DFT results

Fe8SnSe18 [P-1, no. 2]
functional: r²SCAN+rVV10, for its lowest face
surface energy: 0.42 J/m²
ionisation energy of the face: 4.38 eV

Al23O7 [P3m1]
functional: r²SCAN+rVV10, for its lowest face
surface energy: 0.39 J/m²
work function: 4.56 eV

Rb3W2O8 [C2/m, no. 12]
functional: r²SCAN, for its lowest face
surface energy: 0.21 J/m²
ionisation energy of the face: 6.36 eV

LiTi2Ta6Nb10C15S6 [P-31m, no. 162]
functional: r²SCAN, for its lowest face
surface energy: 0.26 J/m²
work function: 4.03 eV

Ti3Au2C2 [R-3m, no. 166]
functional: r²SCAN, for its lowest face
surface energy: 0.78 J/m²
work function: 3.65 eV

VAl4 [P21/m]
functional: r²SCAN, for its lowest face
surface energy: 0.87 J/m²
work function: 4.19 eV

Gd17Bi7O36 [P3m1]
functional: r²SCAN, for its lowest face
surface energy: 0.65 J/m²

Ac2GaAlO6 [Fm-3m]
functional: r²SCAN, for its lowest face
surface energy: 1.45 J/m²
ionisation energy of the face: 5.26 eV

Sc5SnB8Sb [P3m1, no. 156]
functional: r²SCAN+rVV10, for its lowest face
surface energy: 0.51 J/m²
work function: 4.84 eV

CsHf12B16Bi7 [P3m1, no. 156]
functional: r²SCAN, for its lowest face
surface energy: 0.14 J/m²

Hf6Zr7AsN12 [P-6m2]
functional: r²SCAN, for its lowest face
surface energy: 1.29 J/m²
work function: 5.29 eV

CsZr9Bi6N6 [P31m, no. 157]
functional: r²SCAN, for its lowest face
surface energy: 0.22 J/m²